Computed values

ordered Hf0.5Zr0.5O2 [Pc], nitrogen substituting for oxygen (NO), polar orthorhombic phase, Hf and Zr in alternate (001) planes, charge +2, spin 1/2, on the O site with 2 Hf and 1 Zr at a mean 2.11 Å, about C1 symmetry, nucleus: Zr with 7 O at 2.02 to 2.45 Å, 3.25 Å from the atom with the most spin | HSE06 (remark: the isotropic part is numerically unsure by about 3 MHz; the isotropic part lacks core polarization) | isotropic component of the ⁹¹Zr hyperfine tensor -13.3 MHz
monoclinic ZrO2, interstitial zirconium (Zr_i), charge -1, spin 1/2, about C1 symmetry, nucleus: Zr with 7 O at 2.10 to 2.36 Å and 1 Zr at 2.63 Å, 5.11 Å from the atom with the most spin | PBEsol on HSE06 geometries (remark: hardly checked against measurements for such a metal; much of the isotropic part may be the PAW potential's error; the isotropic part is numerically unsure by about 3 MHz; the orbital term is left out, and may be large; the isotropic part lacks core polarization) | isotropic component of the ⁹¹Zr hyperfine tensor 14.4 MHz